DFT results

| compound | space group | case | theory | result |
|---|---|---|---|---|
| Ca2IrSn8 | P4/mmm | neutral V_Sn (site 1 of 3), 33-atom cell, from the pure elements | PET-OMat-S (machine-learned potential) | defect formation energy 0.52 eV |
| Hf2Ta3VC6(100) | C2/m | 14.1 Å film | r2SCAN meta-GGA | theoretical VBM–CBM gap 0.00 eV |
| Fe6Ga4Si5Ge3 | Amm2 | - | HSE06 hybrid DFT | electronic density of states near the Fermi level (within about 0.4 eV) 0.155 states/eV per atom |
| Pb4SnSe2Te3 | C2/m | - | HSE06 hybrid DFT | theoretical VBM–CBM gap 0.73 eV |
| Sc4CuC2Sb | P-6m2 | As_Sb, 1 in 4 | HSE06 hybrid DFT | ΔE_sub -0.16 eV |
| TiPt2Se3Te3 | P3m1 | Sb_Te (site 1 of 3), 1 in 12 | r2SCAN+D3(BJ) | cell parameter a 3.846 angstrom; unit cell dimension c 16.51 angstrom; ⟨dNN⟩ (dopant site, 3-fold coordination) 2.677 angstrom; relative variation of the volume per atom -0.477 % |
| GdCu2Ge2(100) | I4/mmm | 8.1 Å film | DFT (PBEsol) | mean distance to the closest neighbouring atom 2.508 angstrom; vertical distance between the film's topmost and bottommost nuclei 6.503 angstrom; separation of the closest pair of atoms 2.360 angstrom |
| Au2Ag3 | I4/mmm | Cd_Ag (next to 8 Ag and 4 Au), 1 in 15 | HSE06 hybrid DFT | ΔE_sub -0.36 eV |